Si (space group Fd-3m), B interstitial at the Lomer dislocation, Burgers vector 1/2⟨110⟩, line along ⟨110⟩, glide plane (001), core structure: 5/7 ring, one defect per 15.4 Å of line by HSE06 on r2SCAN geometries (remark: not checked against measurements; the crystal between the cell's cores is strongly sheared) → most stable charge state (at the core, Fermi level at mid-gap) -1 e, most stable charge state (in the bulk, Fermi level at mid-gap) 1 e, transition level above the bulk valence band (0/-1, at the core) 0.39 eV, transition level above the bulk valence band (+1/-1, in the bulk) 0.89 eV
interstitial K in amorphous GeO2, E_F = (E_VBM + E_CBM)/2 by HSE06 on r2SCAN geometries (remark: not checked against measurements; a learned potential made the glass) → most stable charge state 1 e
extra Cu atom in porous OSG (SiCOH) with CH3:Si = 2:3, E_F = (E_VBM + E_CBM)/2 by r²SCAN (remark: not checked against measurements; the glass is a bond-switching model) → most stable charge state 1 e
an extra Mo atom in amorphous AlN, Fermi level at mid-gap by PBEsol on r2SCAN geometries (remark: not checked against measurements; a learned potential made the glass) → most stable charge state 1 e
K interstitial defect in hydrogenated amorphous silicon nitride with excess Si (SiN:H, 13 at.% H), E_F = (E_VBM + E_CBM)/2 by r²SCAN (remark: not checked against measurements; the glass is a bond-switching model) → most stable charge state 1 e
extra K atom in organosilicate low-k glass (SiCOH) with one methyl group bonded to each Si, E_F = (E_VBM + E_CBM)/2 by PBEsol on r2SCAN geometries (remark: not checked against measurements; the glass is a bond-switching model) → most stable charge state 1 e
an extra Mg atom in amorphous InGaZnO4, Fermi level at mid-gap by r²SCAN (remark: not checked against measurements; a learned potential made the glass) → most stable charge state 2 e
interstitial Cu in amorphous Ta3N5, E_F = (E_VBM + E_CBM)/2 by HSE06 on r2SCAN geometries (remark: not checked against measurements; a learned potential made the glass) → most stable charge state 1 e
interstitial Cu in amorphous Ga2O3, E_F = (E_VBM + E_CBM)/2 by PBEsol on r2SCAN geometries (remark: not checked against measurements; a learned potential made the glass) → most stable charge state 2 e
a-SiO2 of ordinary density, built by bond switching, containing one interstitial Cu atom, E_F = (E_VBM + E_CBM)/2 by r²SCAN (remark: not checked against measurements; the glass is a bond-switching model) → most stable charge state 1 e
an extra Li atom in amorphous In2O3, Fermi level at mid-gap by DD-PBE0 on r2SCAN geometries (remark: not checked against measurements; a learned potential made the glass) → most stable charge state 1 e
extra rubidium atom in fluorosilicate glass (SiOF) with F content of 7%, E_F = (E_VBM + E_CBM)/2 by r2SCAN+rVV10 on r2SCAN geometries (remark: not checked against measurements; the glass is a bond-switching model) → most stable charge state 1 e
interstitial Cd in organosilicate glass (SiCOH) with CH2 making up a quarter of the inter-silicon bridges, E_F = (E_VBM + E_CBM)/2 by PBEsol on r2SCAN geometries (remark: not checked against measurements; the glass is a bond-switching model; no lower charge was tried) → most stable charge state 0.00 e
interstitial In in amorphous Si4O5N2, E_F = (E_VBM + E_CBM)/2 by DD-PBE0 on r2SCAN geometries (remark: not checked against measurements; a learned potential made the glass) → most stable charge state 1 e
Sb dissolved interstitially in low-k organosilicate glass (SiCOH) with two CH3 groups for every three Si, E_F = (E_VBM + E_CBM)/2 by r2SCAN+rVV10 on r2SCAN geometries (remark: not checked against measurements; the glass is a bond-switching model) → most stable charge state 0.00 e
interstitial Li atom in sp²-bonded a-BN, E_F = (E_VBM + E_CBM)/2 by HSE06 on r2SCAN geometries (remark: not checked against measurements; the glass is a bond-switching model) → most stable charge state 1 e
Cd dissolved interstitially in amorphous silicon nitride SiN:H with 20% H, E_F = (E_VBM + E_CBM)/2 by PBEsol on r2SCAN geometries (remark: not checked against measurements; the glass is a bond-switching model; no lower charge was tried) → most stable charge state 0.00 e
interstitial Ru in amorphous Al3O3N, E_F = (E_VBM + E_CBM)/2 by HSE06 on r2SCAN geometries (remark: not checked against measurements; a learned potential made the glass) → most stable charge state 2 e
Al dissolved interstitially in a-SiCN:H with 39% H, E_F = (E_VBM + E_CBM)/2 by DD-PBE0 on r2SCAN geometries (remark: not checked against measurements; the glass is a bond-switching model) → most stable charge state 1 e
interstitial Al in amorphous Ga2O3, E_F = (E_VBM + E_CBM)/2 by PBEsol on r2SCAN geometries (remark: not checked against measurements; a learned potential made the glass) → most stable charge state 3 e
interstitial In in amorphous Al2O3, E_F = (E_VBM + E_CBM)/2 by r²SCAN (remark: not checked against measurements; a learned potential made the glass) → most stable charge state 1 e
SiC (space group P63mc), oxygen replacing carbon at the silicon-core 30° Shockley partial basal dislocation, 4H polytype, Burgers vector 1/3⟨1-100⟩, line along ⟨11-20⟩, glide plane (0001), core structure: glide set, with its core atoms paired along the line, one defect per 12.3 Å of line by HSE06 on r2SCAN geometries (remark: not checked against measurements) → most stable charge state (at the core, Fermi level at mid-gap) 1 e, most stable charge state (in the bulk, Fermi level at mid-gap) 2 e, transition level above the bulk valence band (+2/+1, at the core) 1.56 eV, transition level above the bulk valence band (+1/0, at the core) 1.64 eV, transition level above the bulk valence band (+2/+1, in the bulk) 2.12 eV, transition level above the bulk valence band (+1/0, in the bulk) 2.33 eV
interstitial Ga in organosilicate glass (SiCOH) with CH2 making up a quarter of the inter-silicon bridges, E_F = (E_VBM + E_CBM)/2 by r2SCAN+rVV10 on r2SCAN geometries (remark: not checked against measurements; the glass is a bond-switching model) → most stable charge state 1 e
interstitial La in amorphous ZrO2, E_F = (E_VBM + E_CBM)/2 by PBEsol on r2SCAN geometries (remark: not checked against measurements; a learned potential made the glass; this method may prefer other sites) → most stable charge state 3 e